First-principles data

Formula, Space group, System, Theory, Remark, Conduction band minimum below the vacuum level [eV]
BaSbCl, Cc, "(010) surface plane, 5.3 Å film", PBEsol+D3(BJ), "doubtful: the cells may differ in a second way, such as a distortion that only some of them made, so their differences needn't come from the stated change", 4.08
Pb4S2SeTe, C2/m, "(100) surface plane, 14.1 Å film", HSE06@PBE, -, 4.01
Si, -, "(110) surface plane, 5.8 Å film, hydrogen-capped", HSE06@PBE, -, 3.07
Al2SeS, P-3m1, "2D form, 2 layers", PBE+D3(BJ), -, 4.16
SnSi3, P3m1, "(11-20) surface plane, 8.0 Å film, hydrogen-capped", HSEsol, -, 3.02
InGaAlP3, P3m1, "(11-20) surface plane, 4.0 Å film", HSE06@PBE, -, 3.44
In2TeSe, -, "substitutional P on the Te site (PTe) in a sheet, 25% P", PBE, doubtful, 5.28
SnS2, -, sheet, HSEsol, -, 5.13
InGaAsSb, P3m1, "(11-20) surface plane, 4.4 Å film", PBE, -, 3.73
Zr2S2TeSe, -, 2D form, PW91, -, 5.31
CdZn4S5, R3m, "(11-20) surface plane, 7.7 Å film", PBE, -, 3.30
YbMg2Sb2, P-3m1, "(0001) surface, 14.8 Å film", r²SCAN+D3(BJ), 4f levels left out, 2.48